First-principles data

At the HISS level, Ti_i in monoclinic hafnia (P21/c) (spin-polarized, total moment 1 μB at charge state +3 and 0 μB at charge state +2) (remark: the spin is unsure; a lower electronic state was found; the host also self-traps holes; such barriers missed their lab check, and real ones can be far lower) shows a classical hole trapping barrier from configuration-coordinate potential energy curves, defect charge +2 before capture of 2.44 eV and a Marcus hole-capture barrier, q = +2 of 1.75 eV.